DFT results

Formula, Space group, Method, Net moment [μB/atom]
La3CuNi2O9, P-3c1, r²SCAN, 0.00